[r2SCAN+rVV10] NaSi3As3 [Pbam], temperature: 300: highest principal lattice thermal conductivity (LTC) at 300 K from an r2SCAN phonon BTE calculation = 4.64 W m⁻¹ K⁻¹, Tr(κL)/3 of the isotopically pure material at 300 K (BTE, r2SCAN functional) = 2.00 W m⁻¹ K⁻¹, proportion of heat-carrying phonon scattering due to four-phonon interactions in an r2SCAN BTE calculation at 300 K = 19.7 %, MFP below which phonons contribute 50% of κ_lat at 300 K (r²SCAN, BTE) = 11.8 nm, aa component of the lattice thermal conductivity tensor at 300 K (BTE with r2SCAN force constants) = 0.84 W m⁻¹ K⁻¹, b-axis κl at T = 300 K obtained by solving the BTE with the r²SCAN functional = 0.42 W m⁻¹ K⁻¹